First-principles data

Crystal  System  Theory  Remark  ¹⁷O quadrupolar coupling constant C_Q [MHz]
amorphous InGaO_x (In/Ga = 1/5)  O atom (bonded to 3 Ga at 1.87 to 1.91 Å), pristine, quenched model 3  r²SCAN with semicore states  such values missed their lab check; a learned potential made the glass  5.99
amorphous GaZnO_x (Ga/Zn = 5/1)  O atom (bonded to 3 Ga; 3.83 Å from the defect) at interstitial H (charge +1; as a hydroxyl; nearest metals Ga at 2.3 Å, Zn at 2.4 Å, Zn at 2.8 Å, Ga at 3.0 Å and Ga at 3.3 Å)  LAK on r²SCAN geometries  such values missed their lab check; a learned potential made the glass  5.55
amorphous InGaO_x (In/Ga = 2/1)  O atom (bonded to 1 In and 2 Ga; to 2 In and 2 Ga without the defect; 3.35 Å from the defect) at an O vacancy with one H 2.6 Å away (charge -1; as H on metal; the missing O was bonded to 3 In and 1 Ga; the metals nearest to the vacant site are In at 1.7 Å, Ga at 2.2 Å, In at 2.2 Å, Ga at 2.5 Å and Ga at 3.5 Å)  HSE06 on r²SCAN geometries  such values missed their lab check; a learned potential made the glass; metals trap two of the electrons, and in HSE06 such forms are almost never as stable as charge +1  5.13
amorphous mixed oxide of indium, gallium and zinc in the atomic proportions 2:3:1  O atom (bonded to 1 In and 2 Ga; 3.55 Å from the defect) at an O vacancy (charge 0; the missing O was bonded to 1 In and 2 Ga; nearest metals Ga at 1.6 Å, In at 1.7 Å, Ga at 2.2 Å, Zn at 2.9 Å and In at 3.1 Å)  LAK on r²SCAN geometries  such values missed their lab check; a learned potential made the glass  5.15